First-principles data

r2SCAN meta-GGA run on Ag₃CuS₃ (No. 11) finished: ΔHf = -0.01 eV/atom
r2SCAN+U+rVV10 run on TiGe₆NbMoF₂₄ (No. 1) finished: ΔHf = -2.67 eV/atom
HSE06 hybrid DFT run on TlGa3N4 (I-42m) finished: ΔHf = -0.11 eV/atom
r2SCAN meta-GGA run on ordered PbHf₀.₈Zr₀.₂O₃ (No. 160) finished: ΔHf = -2.75 eV/atom